First-principles data

According to r²SCAN, an In atom (neighbours O at 2.01, 2.03, 2.07 and 2.10 Å; nearest metal Ga at 3.30 Å; 4.75 Å from the defect) at an O vacancy holding one H (charge 0; as H on metal; the missing O was bonded to 2 In and 1 Ga; nearest metals Ga at 1.7 Å, In at 2.7 Å, Zn at 3.3 Å, Ga at 3.3 Å and In at 3.4 Å) in low-density amorphous structure of InGaZnO4 at 4.75 grams per cubic centimetre (remark: not checked against measurements; a learned potential made the glass; this method's Ga and In couplings were 30 to 70% too small in two measured radicals; the isotropic part lacks core polarization) has a ¹¹⁵In hyperfine tensor average (A_xx + A_yy + A_zz)/3 of 62.4 MHz, a weakest principal hyperfine coupling to the indium-115 nucleus of 61.5 MHz, a principal ¹¹⁵In hyperfine coupling constant of intermediate magnitude of 62.0 MHz and a ¹¹⁵In hyperfine coupling tensor principal component (largest in magnitude) of 63.6 MHz.